## CaTi3N4 in R-3m, anion: N
r²SCAN results
ΔE_hydrolysis (to NH3): -2.12 eV per H₂O